Calculated properties

Crystal; Space group; System; Functional; Remark; E_f [eV]
orthorhombic ordered In₀.₇₅Al₀.₂₅N; Pmm2; neutral Li at an interstitial site (Liᵢ), 32-site supercell, all Δμ = 0 relative to the elemental phases; PBEsol; doubtful; -0.1
BaHfAs2; P63/mmc; neutral Hf interstitial, 32-atom cell, from the pure elements; HSE06; doubtful: it includes the strain energy of another functional's geometry; 2.0
hexagonal BeLiAs; P6₃mc; neutral vacancy on the Be sublattice (VBe), 72-site supercell, all Δμ = 0 relative to the elemental phases; PBEsol; -; 1.1
tetragonal ZnPt₉Ti₂; P4/mmm; neutral vacancy on the Pt sublattice (VPt) (site 1 of 4), 24-site supercell, all Δμ = 0 relative to the elemental phases; HSE06; doubtful: it includes the strain energy of another functional's geometry; 2.0
ZrTi5C6; P4/mmm; neutral C vacancy (site 3 of 4), 48-atom cell, from the pure elements; SevenNet-0 (machine-learned potential); -; 0.6
tetragonal ZnPt₂CaSi; P4/nmm; neutral antisite Pt on the Si sublattice (PtSi), 30-site supercell, all Δμ = 0 relative to the elemental phases; PBEsol; -; 1.4
rhombohedral In₂Ir₃Zr₂; R3̄m; neutral vacancy on the Zr sublattice (VZr), 28-site supercell, all Δμ = 0 relative to the elemental phases; PBEsol; -; 4.2
monoclinic Cr₅TlSe₈; C2/m; neutral vacancy on the Se sublattice (VSe) (site 4 of 4), 28-site supercell, all Δμ = 0 relative to the elemental phases; MACE-MPA-0 (machine-learned potential); -; 1.9